First-principles data

With r2SCAN meta-GGA, we obtain for CdTe (F-43m) with In on 6.25% of the Cd sites (9.0×10²⁰ cm⁻³) (periodic array of neutral dopants, at the undoped r2SCAN+rVV10 lattice, no spin-orbit coupling) (remark: not checked against measurements; its carriers are neither clearly free nor bound) a shift on doping of the lowest level into which the conduction band edge splits (majority spin) of -0.263 eV, a spectral weight of the lowest level into which the conduction band edge splits (majority spin) of 85 %, a shift on doping of the second-lowest level into which the conduction band edge splits (majority spin) of 0.785 eV and a spectral weight of the second-lowest level into which the conduction band edge splits (majority spin) of 14 %.
Calculations on lanthanum on the silicon site near the SiO₂/Si₃N₄ interface (d = 1.8 Å from interface 2 into a-SiO₂, first shell 1 N / 3 O) with TASK (remark: one site in one model; shallow levels aren't counted) yield a stable charge across the gap of amorphous Si3N4 of -1 e.
With RPBE//r2SCAN+rVV10, we obtain for the ligand transfer O* + SiF4 → O-SiF3* + F*, which hands F to a top Zr atom (originally bonded to 6 O) on bare monoclinic ZrO2(-111) (1.33 nm² cell) (remark: not checked against measurements; the ligand ends on another atom) a reaction energy (from the separated reactants to the product, at the best site found) of -0.78 eV.
With optB86b-vdW on r2SCAN geometries, we obtain for Re interstitial migration in cubic ZrN (space group Fm-3m) (remark: not checked against measurements) a migration barrier (in all three dimensions) of 1.23 eV and a solution energy at the highest saddle (against bulk Re) of 11.29 eV.
Calculations on Ir(hfac)(CO)₂* → Ir(CF₃C(O)CC(CF₃)O)(CO)₂* + H* on Ir(211) at 5.5 CH₃ per nm² precoverage (1.82 nm² cell, hfac: hexafluoroacetylacetonate) with harmonic transition-state theory on rev-vdW-DF2 (remark: this method missed its lab check on clean surfaces' barriers; may be too fast, as any rise to the separated fragments isn't counted) yield a log10 of the forward rate constant in s⁻¹ (200 °C) of 6.4, a log10 of the forward rate constant in s⁻¹ (300 °C) of 7.6, a log10 of the forward rate constant in s⁻¹ (400 °C) of 8.5 and a log10 of the reaction probability per collision from the gas (300 °C, if the layer doesn't block it) of 0.0.
With RPBE//r2SCAN+rVV10, we obtain for the reaction F* + H* → HF(g) (recombinative desorption) at the two atoms of one dimer (Ge-F and Sn-H) on Ge(001)-(2×1) with all other surface sites capped by H (2.56 nm² slab cell) (remark: r2SCAN+rVV10 missed its lab check on barriers) an activation barrier of 1.53 eV and a reverse barrier (from the adsorbed products) of 0.74 eV.
With r2SCAN meta-GGA, we obtain for Pd impurity in hexagonal WC (space group P-6m2) (element-rich limits at μi = μi(pure element) or where a vacancy formation energy reaches zero, other compounds neglected) (remark: this method missed its lab check; this route is in doubt) an equilibrium activation energy of diffusion by C vacancies, from its most stable site (W-rich) of 9.14 eV and an equilibrium activation energy of diffusion by C vacancies, from its most stable site (C-rich) of 10.52 eV.
With ωB97M-V/C-PCM//B3LYP-D4, we obtain for the oxidative attack of the ClO⁻ ion in water on the Si–Si bond of SiH(OH)-Si at a (100)-type edge of the hydrogen-terminated Si10 cage model of silicon (3 additional explicit water molecules, 1 M etchant, stepwise oxidation) (remark: this method missed its lab check; only the oxidant's O transfer was searched, and its Cl transfer may be much faster) a Gibbs energy barrier at 25 °C (largest rise from the reactants or any minimum reached first) of 36.0 kJ/mol and a log10 of the Eyring rate per bond in s⁻¹ (25 °C, 1 mol/L of etchant) of 6.5.
Calculations on an O atom (of a hydroxyl; neighbours In at 2.19 Å (which has 6 O), In at 2.20 Å (6 O), In at 2.32 Å (5 O); H at 1.005 Å; 1.01 Å from the defect) at interstitial H (charge +1; as a hydroxyl; nearest metals Ga at 2.6 Å, Zn at 2.6 Å, In at 2.7 Å, In at 2.7 Å and In at 2.7 Å) in amorphous In-Ga-Zn oxide (In:Ga:Zn = 2:3:1) with r2SCAN with half a core hole (remark: such values missed their lab check; a learned potential made the glass; the structure isn't a minimum in HSE06; includes a lasting rearrangement of the glass) yield a shift of the onset of the O K-edge absorption (relative to the same atom without the defect) of 1.84 eV and a shift of the centroid of the O K-edge absorption (relative to the same atom without the defect) of 1.48 eV.
Calculations on a C dangling bond (backed by three Si, a C adatom over a second-layer C) with added NH2 near the interface of SiO2 on the polar faces of 4H-SiC (0.4 Å into the amorphous SiO2 from interface 1, the Si face, (0001), of 4H-SiC against SiO2) with r2SCAN meta-GGA (remark: one site in one model; the site was built around H, so may be tight; a lower structure may be missing; the passivant also bonds to other atoms; the defect moves or rebonds away from this site; not checked against measurements) yield a binding energy (positive if bound) relative to a free NH2 radical (charge +1 before and after) of 3.04 eV, a binding energy (positive if bound) relative to a free NH2 radical (Fermi level at the VBM of 4H-SiC) of 3.62 eV and a binding energy (positive if bound) relative to a free NH2 radical (Fermi level at mid-gap of 4H-SiC) of 3.04 eV.
With r2SCAN meta-GGA, we obtain for an Al atom replacing Si at the coincident-lattice interface between tetragonal MoSi₂(110) and the O-terminated (0001) face of α-quartz SiO₂ (one solute atom per 1.59 nm², with SiO₂ strained 4.4% and 4% to fit a 9:7 surface-cell match at 19° rotation) (remark: not checked against measurements; an idealized interface, with no sites tried inside the SiO2; the partner has distorted; the conductor would break within itself first; the fracture surfaces are metastable; the bare oxygen-rich face may have a lower form) a free-surface segregation energy from a substitutional site in bulk MoSi2 (negative if bound) (solute on the MoSi2 fracture surface) of -0.26 eV.
With r2SCAN+rVV10//rev-vdW-DF2, we obtain for the reaction Rh(EtCp)(chd)* → Rh(EtCp)* + chd* on Rh(100) (chd: 1,3-cyclohexadiene) (remark: this method puts whole depositions too far uphill) a reaction energy (each species adsorbed separately) of -2.88 eV.
Calculations on an O atom (bonded to 4 In; 2.59 Å from the defect) at an O vacancy holding one H (charge +1; as H on metal; the missing O was bonded to 4 In; nearest metals In at 2.3 Å, In at 2.4 Å, In at 2.5 Å, In at 2.5 Å and In at 3.0 Å) in amorphous In2O3 with HSE06 on r2SCAN geometries (remark: such values missed their lab check; a learned potential made the glass) yield a quadrupole coupling C_Q of ¹⁷O of -3.36 MHz.
With r2SCAN+rVV10, we obtain for Al+Mo co-substituted HfO₂ with the tetragonal P42/nmc structure (cation-site fractions: 12.5% Al, 6.25% Mo) (no applied stress, one SQS realization with cell contents Hf₂₆Al₄Mo₂O₆₄) (remark: the tetragonal cell is distorted, and is tetragonal only on average) an effective coordination number of O of 2.9 and a mean bond length of O of 2.053 Å.
Calculations on a neutral Sn atom on Si's site in clean Si(001)-(2×1) capped with a single atomic layer of As (2.36 nm² slab cell) with rev-vdW-DF2//r2SCAN+rVV10 (remark: r2SCAN+rVV10 missed its lab check; includes a rearrangement of the surface) yield a segregation energy from the ninth atomic layer to the third atomic layer (under a dimer row) (negative if favourable) of 0.25 eV.
With RPBE + harmonic transition-state theory on rescaled r2SCAN geometries and vibrations, we obtain for an extra F atom in amorphous W36Si14N50 (mean over cells, no tunneling) (remark: not checked against measurements; the glass itself settled at a site, which makes this unsure; a most stable site has a host atom moved to another place, and a lower one may have been missed; a cell of the glass isn't fully settled; the settled glass's own saddles weren't calculated, which makes the barrier unsure; an unconverged hop may be higher; for H in metallic glasses such barriers are mostly above the measured ones; a learned potential made the glass; may be off by several orders of magnitude) a log10 of the diffusivity in m²/s (25 °C) of -65.3, a log10 of the diffusivity in m²/s (100 °C) of -53.5 and a log10 of the diffusivity in m²/s (400 °C) of -32.7.